Fe3PtNi4 [C2/m], ε_biax = -1.5% in the (010) plane by PBEsol+DMFT -> maximum PM-phase persistent d-shell moment 2.320 μ_B, largest equal-time local magnetic moment of any d shell 2.631 μ_B
Ta6FeAl2 [P-62m], on the lattice of Zr6FeAl2 by PBEsol+DMFT -> maximum PM-phase persistent d-shell moment 0.254 μ_B, largest equal-time local magnetic moment of any d shell 1.776 μ_B, quasiparticle mass enhancement 1.065
NbAu2Co [P4/mmm] by PBEsol+DMFT -> maximum PM-phase persistent d-shell moment 0.552 μ_B, largest equal-time local magnetic moment of any d shell 1.855 μ_B, quasiparticle mass enhancement 1.485
Zr6VCrMn8 [I4/mmm] by PBEsol+DMFT -> maximum PM-phase persistent d-shell moment 0.500 μ_B, largest equal-time local magnetic moment of any d shell 2.123 μ_B, quasiparticle mass enhancement 1.503
VGaF3 [Pm-3m], ε_biax = +1% in the (001) plane by PBEsol+DMFT -> maximum PM-phase persistent d-shell moment 2.950 μ_B, largest equal-time local magnetic moment of any d shell 2.991 μ_B
Zr6AlCrO2 [Amm2], 4 GPa by PBEsol+DMFT -> maximum PM-phase persistent d-shell moment 0.606 μ_B, largest equal-time local magnetic moment of any d shell 2.198 μ_B, quasiparticle mass enhancement 1.143
Ba2VO3 [C2/m] by PBEsol+DMFT -> maximum PM-phase persistent d-shell moment 2.911 μ_B, largest equal-time local magnetic moment of any d shell 3.001 μ_B
Sc3Ti3FeBiSb [P-62m] by PBEsol+DMFT -> maximum PM-phase persistent d-shell moment 0.655 μ_B, largest equal-time local magnetic moment of any d shell 1.916 μ_B, quasiparticle mass enhancement 1.269
Pb4MnSe2Te3 [I4mm], under biaxial strain of +2.4% in the (001) plane, other dimensions fixed by PBEsol+DMFT (remark: not the ground state) -> maximum PM-phase persistent d-shell moment 4.861 μ_B, largest equal-time local magnetic moment of any d shell 4.876 μ_B
Hf2FeCd [P4/mmm] by PBEsol+DMFT -> maximum PM-phase persistent d-shell moment 0.415 μ_B, largest equal-time local magnetic moment of any d shell 1.714 μ_B, quasiparticle mass enhancement 1.270
Mg2VO3 [Immm], +2% uniaxial strain along [010] by PBEsol+DMFT -> maximum PM-phase persistent d-shell moment 2.910 μ_B, largest equal-time local magnetic moment of any d shell 2.984 μ_B
CoPd2PtTe6 [R-3], at 2 GPa by PBEsol+DMFT -> maximum PM-phase persistent d-shell moment 0.179 μ_B, largest equal-time local magnetic moment of any d shell 1.357 μ_B, quasiparticle mass enhancement 1.113
CrSeS [P3m1] by PBEsol+DMFT -> maximum PM-phase persistent d-shell moment 2.530 μ_B, largest equal-time local magnetic moment of any d shell 2.952 μ_B
LaFeO3 [Imma] by PBEsol+DMFT -> maximum PM-phase persistent d-shell moment 4.627 μ_B, largest equal-time local magnetic moment of any d shell 4.661 μ_B
NbW5 [C2/m] by PBEsol+DMFT -> maximum PM-phase persistent d-shell moment 0.000 μ_B, largest equal-time local magnetic moment of any d shell 1.699 μ_B, quasiparticle mass enhancement 1.014
Mn2Ir3Ge [P-3m1], 6 GPa by PBEsol+DMFT -> maximum PM-phase persistent d-shell moment 3.682 μ_B, largest equal-time local magnetic moment of any d shell 3.821 μ_B
Co2Pt2Ni3 [R-3m], -2.4% strain applied along the [1-100] axis by PBEsol+DMFT -> maximum PM-phase persistent d-shell moment 1.410 μ_B, largest equal-time local magnetic moment of any d shell 1.835 μ_B, quasiparticle mass enhancement 3.099
Sr3NiO4 [R-3c], lattice parameters set to Ba3NiO4 values by PBEsol+DMFT -> maximum PM-phase persistent d-shell moment 1.896 μ_B, largest equal-time local magnetic moment of any d shell 1.935 μ_B
ZrNi2Cd5 [I4/mmm] by PBEsol+DMFT -> maximum PM-phase persistent d-shell moment 0.052 μ_B, largest equal-time local magnetic moment of any d shell 0.883 μ_B, quasiparticle mass enhancement 1.150
HfTi2Cr2N5 [R3m], +2.4% biaxial strain in the (0001) plane, other dimensions held by PBEsol+DMFT -> maximum PM-phase persistent d-shell moment 2.766 μ_B, largest equal-time local magnetic moment of any d shell 3.026 μ_B
ordered CoGa0.75Al0.25 [R-3m] by PBEsol+DMFT -> maximum PM-phase persistent d-shell moment 0.199 μ_B, largest equal-time local magnetic moment of any d shell 1.362 μ_B, quasiparticle mass enhancement 1.464
A15 Fe [Pm-3n] by PBEsol+DMFT -> maximum PM-phase persistent d-shell moment 1.859 μ_B, largest equal-time local magnetic moment of any d shell 2.411 μ_B
ZrIrNiSn [R3m], +2.4% strain applied along the [11-20] axis by PBEsol+DMFT -> maximum PM-phase persistent d-shell moment 0.195 μ_B, largest equal-time local magnetic moment of any d shell 0.974 μ_B, quasiparticle mass enhancement 1.326
Cu2ZnTiS2Se2 [C2] by PBEsol+DMFT -> maximum PM-phase persistent d-shell moment 0.036 μ_B, largest equal-time local magnetic moment of any d shell 1.484 μ_B